Simulation summary

CaMgAsCl in R-3m
functional: PET-OMAD-S+D3(BJ) (machine-learned potential)
elastic tensor component C44: 37.29 GPa
νH: 0.271